Computed values

- rock-salt magnesia, defect pair of a Ga atom occupying a Mg lattice site and a N atom occupying an O lattice site (Ga_{Mg}–N_{O}), charge +1, spin 1/2, about C2v symmetry, nucleus: Mg with 5 O at 2.08 to 2.11 Å and 1 N at 2.22 Å, 2.22 Å from the atom with the most spin: DD-PBE0 on HSE06 geometries C_Q(²⁵Mg) 0.86 MHz, atomic spin population (Voronoi partitioning) -0.003 electrons
- wurtzite aluminium nitride, defect pair of a Mg atom occupying an Al lattice site and a Mg atom occupying an Al lattice site (Mg_{Al}–Mg_{Al}), charge -1, spin 1/2, about Cs symmetry, nucleus: Mg with 4 N at 1.99 to 2.14 Å, part of the defect, 2.14 Å from the atom with the most spin: DD-PBE0 on HSE06 geometries C_Q(²⁵Mg) 16.5 MHz, atomic spin population (Voronoi partitioning) 0.021 electrons
- HfO2 (space group Pca21), Mg on Hf's site next to Ta on Hf's site, charge -2, spin 1/2, about C1 symmetry, nucleus: Mg with 6 O at 2.12 to 2.30 Å, part of the defect, 3.65 Å from the atom with the most spin: PBEsol on HSE06 geometries (remark: the electron may be partly the host's own) C_Q(²⁵Mg) -5.07 MHz, atomic spin population (Voronoi partitioning) 0.000 electrons